{"compound": "Ca₂Zn₄Al₃", "space_group": "Cmce, No. 64", "method": "r2SCAN", "Re(ε) at 633 nm": -15, "imaginary dielectric function ε2(633 nm)": 21}
{"compound": "Mn2HfGe4O12", "space_group": "P4/nbm", "method": "r²SCAN+U shifted to the HSE06 gap", "direct absorption edge (α = 1 μm⁻¹) [eV]": 4.48, "computed absorption onset relative to the band gap [eV]": 1.14, "direct absorption edge (α = 10 μm⁻¹) [eV]": 5.53, "direct optical absorption coefficient α at λ = 589 nm [per μm]": 0.00, "ideal PCE at 0.5 μm absorber thickness (direct transitions only) [%]": 0.2}
{"compound": "TiCo₄Al₃", "space_group": "I4/mmm, No. 139", "method": "r2SCAN", "imaginary part of the interband dielectric function at 0.5 eV": 19, "imaginary part of the interband dielectric function at 0.75 eV": 14, "imaginary part of the interband dielectric function at 1 eV": 15, "imaginary part of the interband dielectric function at 1.25 eV": 18, "imaginary part of the interband dielectric function at 1.5 eV": 20, "imaginary part of the interband dielectric function at 2 eV": 15}
{"compound": "Ti5Fe4Ga", "space_group": "P4/mmm", "method": "r2SCAN", "product of resistivity and electron mean free path along the least favourable axis [×10⁻¹⁶ Ω m²]": 32.1, "spin polarisation of the current [%]": 73}
{"compound": "La₄Ni₂Ag", "space_group": "Cmcm, No. 63", "method": "r2SCAN", "Ni-site Vzz [×10²¹ V/m²]": 6.58, "nickel electric field gradient (EFG) asymmetry parameter": 0.16, "absolute value of the nuclear quadrupole coupling constant of nickel [MHz]": 25.8, "maximum nickel nuclear quadrupole resonance (NQR) frequency [MHz]": 12.9, "Ag-site Vzz [×10²¹ V/m²]": -1.22, "silver electric field gradient (EFG) asymmetry parameter": 0.42}
{"compound": "Ti4In2BN", "space_group": "P-3m1", "method": "r2SCAN", "bulk modulus K [GPa]": 129}
{"compound": "VPd₃Au₂", "space_group": "Cmmm, No. 65", "method": "r2SCAN", "bulk modulus K [GPa]": 168}
{"compound": "ZrPt", "space_group": "Pm-3m", "method": "r2SCAN", "mean Bader basin volume V_Bader of Zr [Å3]": 13.3, "mean Bader basin volume V_Bader of Pt [Å3]": 24.0}